First-principles data

Calculations on the (001) facet of strontium yttrium tantalate in P2$_{1}$/c, monoclinic with r2SCAN meta-GGA yield a surface energy of 1.21 J/m². Calculations on the (101) facet of Hg$_{6}$Tl in P4/mmm, tetragonal with r2SCAN meta-GGA (remark: perhaps lowered by a distortion) yield a surface energy of 0.23 J/m². Calculations on the (001) surface of BaP8 in P-1 with r2SCAN meta-GGA yield a surface energy of 0.53 J/m². With r2SCAN+rVV10, we obtain for the (101) facet of Ca$_{4}$N$_{4}$Ti in P-1, triclinic a surface energy of 1.26 J/m².